First-principles data

formula, symmetry, system, experiment, method, remark, result
Sc8AgGa2, #12, "(110) face, 4.4 Å slab", -, GGA-PBEsol, -, calculated E_g 0.0 eV
dittmarite-type KH2NiPO5, -, "(100) face, 11.0 Å slab", -, GGA-PBEsol, -, VBM depth below vacuum 4.9 eV
VGeO4, #109, -, -, r²SCAN, -, compression modulus 259 GPa
Cu2Ta3NbSb6, #42, -, -, optB86b-vdW, doubtful: it includes the strain energy of another functional's geometry, CuNb2Sb3–CuTa2Sb3 mixing energy (P-4m2 endmembers as reference) -0.864 meV per atom
Pt3Cu, #166, "(11-20) face, 6.8 Å slab", -, HSE, -, calculated E_g 0.0 eV
Li4OCl2, #139, -, -, GGA-PBEsol, -, volume 13 Å3/atom
TiTaMoAl, #99, "(110) face, 9.2 Å slab", -, GAM, doubtful: it includes the strain energy of another functional's geometry, specific surface energy 2.8 J m⁻²
NiO, Fm-3m, -, "ordered moment = 2 μB (rock salt, for Ni)", LDA+U, not the ground state, largest single-site spin moment (m_max) 1.778 μ_B
Pb4SnS2Se3, #8, "(010) face, 8.5 Å slab", -, GGA-PBEsol, -, conduction band minimum below the vacuum level 3.6 eV
WRh2Cu, -, "(100) film, about 8 Å thick ({110} on the underlying tetragonal axes), with Ag for the outermost Cu", -, r²SCAN, -, work function φ 4.9 eV
MgLa2Al, #225, -, -, r²SCAN, -, volume 29 Å3/atom
BaAg2Ge2, #139, "(100) face, 9.1 Å slab", -, HSE, doubtful: it includes the strain energy of another functional's geometry, specific surface energy 0.8 J m⁻²
CaCrF6, #148, -, -, r2SCANh, doubtful, calculated largest eigenvalue gap in the neighborhood of the Fermi level 2.236 eV
InAlSe2, #160, "(11-20) face, 3.7 Å slab", -, HSE, -, calculated smallest valence-to-conduction band gap at the same k-point 1.430 eV
MgAgCu2, I-4m2, "(100) surface, 7.7 Å film", -, DFT-LDA, doubtful: it includes the strain energy of another functional's geometry, specific surface energy 1.4 J m⁻²
La2FeAlO6, #87, "(100) face, 8.1 Å slab", -, SOGGA, not the ground state, largest single-site spin moment (m_max) 3.950 μ_B
Ta2VW3, #123, -, -, GGA-PBEsol, -, E_f -0.1 eV/atom
Ge3As2P, C2/m, "sheet, 2 layers", -, r2SCAN+rVV10, -, conduction band minimum below the vacuum level 4.0 eV
Ti2GeO6, #136, -, -, SevenNet-0+D3(BJ) (machine-learned potential), -, "single-crystal elastic constant C44 100.3 GPa; Poisson's ratio (Voigt–Reuss–Hill average) 0.290; polycrystalline P-wave velocity 8.458 km/s; speed of sound (shear waves, polycrystal) 4.602 km/s; Debye temperature from elastic wave velocities 704.1 K"
YPdAl, Pnma, "(001) surface, 7.7 Å film", -, GGA-PBEsol, -, DOS within ~0.2 eV of E_F 0.778 states/eV per atom
HfGeSi2O8, #35, "(100) face, 9.2 Å slab", -, r²SCAN, -, VBM depth below vacuum 7.3 eV
Ni9Zn2Sb, #123, "arsenic-on-antimony substitution (As_Sb), 1 of 4 replaced", -, optPBE-vdW, doubtful: it includes the strain energy of another functional's geometry, substitution energy E_sub -0.1 eV
In4AlP4Sb, Cm, -, -, r²SCAN, -, calculated E_g 0.0 eV
Y2PdAuAl4, #38, "(010) face, 10.9 Å slab", -, GGA-PBEsol, -, work function φ 4.1 eV
YScN2, #141, "(110) face, 16.6 Å slab", -, r²SCAN, -, calculated E_g 0.8 eV
SrNiSiN, #129, -, -, GGA-PBEsol, without LO-TO splitting, highest optical phonon frequency at Γ 914 1/cm
Mg3RuRh2Sn3, P-62m, -, -, GGA-PBEsol, -, E_f -0.4 eV/atom
W3B2, #127, "neutral boron vacancy (V_B), simulation box of 30 atoms", -, MS0, -, DOS within ~0.4 eV of E_F 0.430 states/eV per atom
MoRu4Co, P-6m2, "(11-20) surface, 8.1 Å film", -, GGA-PBEsol, -, specific surface energy 3.3 J m⁻²
MnAlSi, #107, "(110) face, 10.6 Å slab", -, vdW-DF-C09, -, work function φ 4.4 eV
IrNi5, #12, "neutral nickel vacancy (V_Ni) (site 2 of 3), simulation box of 36 atoms", -, r²SCAN, -, average outward displacement of the defect's nearest neighbors -0.016 Å; largest host-atom relaxation distance 0.034 Å
Ta2CrSe4Te2, #156, "bismuth-on-tantalum substitution (Bi_Ta) (site 1 of 2), 1 of 8 replaced", -, rVV10, -, a-axis length 3.603 Å; unit-cell parameter c 20.39 Å; mean distance between the dopant and its 6 nearest neighbours 2.883 Å